First-principles data

BEEF-vdW run on hafnium dodecaboride (HfB12) (space group Fm-3m, no. 225) finished: ν_H = 0.164, longitudinal sound speed in the polycrystalline material = 10.04 km s⁻¹, polycrystalline shear wave velocity = 6.362 km s⁻¹, Debye temperature derived from elastic moduli = 1054 K
PBEsol run on silver tetracyanoborate (AgBC4N4) (space group P-43m, no. 215) finished: ν_H = 0.451, longitudinal sound speed in the polycrystalline material = 4.895 km s⁻¹
r2SCAN run on Sc3BiN (space group Pm-3m, no. 221), on the lattice of Sc3InN finished: ν_H = 0.292, longitudinal sound speed in the polycrystalline material = 5.371 km s⁻¹, polycrystalline shear wave velocity = 2.911 km s⁻¹, Debye temperature derived from elastic moduli = 371.2 K
r2SCAN run on C15 ZrMo2 finished: ν_H = 0.362, longitudinal sound speed in the polycrystalline material = 5.688 km s⁻¹, polycrystalline shear wave velocity = 2.647 km s⁻¹, Debye temperature derived from elastic moduli = 336.8 K [expt.: longitudinal speed of sound 5733 m/s, or 5.733 km/s (C15 Laves, polycrystal, sample with 5% Mo, 0.7% porosity, ultrasonic pulse-echo), transverse speed of sound 2762 m/s (C15 Laves, polycrystal, 0.7% porosity, sample contains 5% Mo, pulse-echo ultrasound)]